Relaxed structures from a DFT study of Si substituting for Al at the metastable form of the coincidence interface of Al-terminated θ-CuAl2(001) with N-terminated WC-type TaN(0001)

They can include metastable forms and reference structures, such as a clean host or a free molecule. Learned potentials proposed many of the starting structures, and made any amorphous part.

A slab (Al70Cu35N60Ta45), relaxed in r2SCAN with the first 48 atoms held:
210
Lattice="6.0007 6.0007 0 -12.0015 6.0007 0 0 0 35.68" pbc="T T F"
Ta 0.406 1.334 13.439
Ta 2.379 3.336 13.401
Ta -6.038 5.78 13.444
Ta -8.828 6.54 13.379
Ta -4.007 7.711 13.428
Ta -4.772 10.523 13.443
Ta -2.414 2.139 13.466
Ta -5.202 2.934 13.484
Ta -0.398 4.147 13.478
Ta -3.206 4.921 13.535
Ta 4.409 5.306 13.467
Ta 1.585 6.112 13.48
Ta -1.187 6.921 13.515
Ta -6.847 8.548 13.485
Ta -2.041 9.744 13.464
N 0.813 2.938 14.83
N -1.954 3.702 14.824
N -4.922 4.561 14.791
N -7.68 5.395 14.809
N 0.007 5.747 14.82
N -10.389 6.131 14.807
N -2.795 6.582 14.825
N -5.625 7.399 14.766
N 2.019 7.687 14.844
N -8.499 8.133 14.788
N -3.623 9.255 14.849
N -1.195 0.928 14.883
N 2.797 4.888 14.87
N -6.329 10.164 14.871
N -0.79 8.56 15.039
Al -6.528 4.344 15.823
Al -5.279 8.895 15.844
Al -0.747 2.615 15.869
Al 3.145 6.457 15.865
Al -8.827 6.557 15.943
Al -2.45 8.074 15.897
Al -5.905 11.74 15.856
Al 2.391 3.307 15.981
Cu -4.434 6.116 15.994
Al 0.831 8.003 16.276
Cu -2.296 4.646 16.617
Al 0.194 5.395 16.667
Al -6.345 6.666 17.546
Al -4.558 4.31 17.619
Cu -1.106 0.701 17.705
Cu -2.805 2.608 17.842
Cu -3.472 9.281 17.811
Cu -8.476 8.254 17.87
N -1.286 1.008 6.514
N 0.716 3.008 6.51
N -2.082 3.806 6.535
N -4.877 4.603 6.535
N 2.717 5.011 6.513
N -7.678 5.402 6.508
N -0.08 5.806 6.534
N -10.485 6.207 6.498
N -2.878 6.602 6.536
N -5.68 7.405 6.512
N 1.92 7.806 6.533
N -8.483 8.209 6.498
N -0.877 8.601 6.533
N -3.679 9.405 6.512
N -6.485 10.209 6.506
Ta 0.368 1.355 7.564
Ta -2.43 2.154 7.592
Ta -5.227 2.952 7.6
Ta 2.369 3.357 7.561
Ta -0.429 4.154 7.589
Ta -3.226 4.952 7.605
Ta 4.369 5.357 7.573
Ta -6.029 5.753 7.578
Ta 1.571 6.155 7.59
Ta -8.832 6.556 7.553
Ta -1.227 6.951 7.602
Ta -4.029 7.754 7.578
Ta -6.831 8.556 7.566
Ta -2.028 9.753 7.578
Ta -4.832 10.555 7.564
N -1.212 0.933 9.141
N 0.786 2.936 9.135
N 2.791 4.938 9.139
N -7.603 5.324 9.136
N -10.412 6.129 9.124
N -5.606 7.33 9.14
N -8.407 8.135 9.124
N -3.603 9.326 9.14
N -6.408 10.132 9.133
N -2.01 3.734 9.162
N -4.803 4.528 9.163
N -0.008 5.734 9.161
N -2.801 6.525 9.165
N 1.991 7.733 9.161
N -0.803 8.526 9.162
Ta 0.388 1.331 10.541
Ta 2.391 3.334 10.535
Ta -8.81 6.53 10.524
Ta -6.809 8.534 10.546
Ta -4.809 10.529 10.542
Ta -2.409 2.132 10.57
Ta -5.208 2.931 10.581
Ta -0.41 4.133 10.568
Ta -3.208 4.929 10.588
Ta 4.394 5.333 10.554
Ta -6.007 5.731 10.555
Ta 1.593 6.134 10.569
Ta -1.205 6.93 10.585
Ta -4.005 7.725 10.554
Ta -2.004 9.727 10.557
N -1.21 0.93 11.993
N 0.785 2.931 11.978
N -2.016 3.737 12.025
N -4.814 4.538 12.027
N 2.8 4.939 11.992
N -7.615 5.333 11.98
N -0.01 5.74 12.019
N -10.423 6.135 11.968
N -2.799 6.519 12.026
N -5.626 7.349 11.982
N 1.987 7.739 12.019
N -8.414 8.142 11.964
N -0.809 8.538 12.023
N -3.607 9.33 11.986
N -6.409 10.135 11.997
Cu 1.266 1.339 17.703
Cu 2.11 6.451 18.089
Cu -0.435 3.44 18.176
Cu -6.981 3.923 18.218
Cu -3.816 6.721 18.247
Cu -6.103 9.139 18.19
Al -8.841 5.583 18.49
Al 3.829 4.664 18.897
Al -2.38 4.776 19.242
Al -1.718 7.702 19.223
Al -5.538 11.486 19.319
Al 1.674 2.983 19.591
Al 0.241 5.713 19.552
Al -4.424 2.575 19.749
Al -1.541 1.54 19.805
Al -5.588 5.466 19.821
Al -7.332 7.458 19.891
Al -4.389 8.624 19.918
Cu 2.395 6.384 20.615
Cu -9.613 6.652 20.553
Cu -6.558 3.392 20.694
Cu -0.575 3.622 20.665
Cu -3.519 6.451 20.743
Cu -6.518 9.584 20.672
Al 0.401 1.54 21.814
Al -7.632 5.467 21.841
Al 4.444 5.532 21.761
Al -2.556 8.51 21.949
Al -4.453 10.498 21.874
Al -2.674 2.575 21.964
Al -4.519 4.412 22.04
Al 1.426 4.495 21.975
Al -1.51 5.585 21.951
Al -5.64 7.387 22.011
Al 0.399 7.427 21.991
Al -8.664 8.583 21.966
Cu -0.593 3.555 23.098
Cu 2.441 6.457 23.138
Cu -6.539 9.527 23.139
Cu -6.585 3.488 23.155
Cu -9.603 6.482 23.155
Cu -3.522 6.491 23.164
Al -5.839 11.764 23.863
Al 3.348 4.313 24.136
Al -1.635 1.669 24.198
Al -7.531 7.443 24.204
Al -4.531 8.507 24.204
Al -4.555 2.521 24.35
Al 1.361 2.506 24.323
Al -8.618 4.411 24.26
Al -5.61 5.552 24.307
Al -2.6 4.471 24.362
Al 0.344 5.499 24.353
Al -1.534 7.502 24.441
Cu -6.6 3.53 25.645
Cu -0.583 3.481 25.612
Cu -3.591 6.611 25.621
Al 2.595 6.337 25.652
Al -6.353 9.915 25.702
Al -10.016 6.208 25.782
Cu -0.619 0.592 26.165
Cu 0.339 7.19 26.267
Al -8.669 8.603 26.341
Cu -2.804 2.593 26.418
Cu -5.863 7.532 26.385
Al -4.468 4.492 26.528
Al -7.501 5.654 26.482
Al -1.605 5.481 26.742
Al -3.795 9.306 26.674
Cu 1.04 2.216 26.995
Cu 1.023 4.866 27.08
Cu 3.867 4.867 27.111
Cu -1.862 7.936 27.183
Al -5.34 11.182 27.995
Al -0.929 3.266 28.122
Al -3.884 6.754 28.108
Al -6.379 3.614 28.224
Al 2.518 6.654 28.306
Al -9.118 6.872 28.482
Al -6.912 8.938 28.458
Al -3.683 3.332 28.789
Al 2.337 3.59 28.843
Al -6.448 6.335 28.787
Al -0.139 6.827 28.799
Al 0.42 1.42 29.453
Al -2.111 5.329 29.529
Al 4.487 5.329 29.599
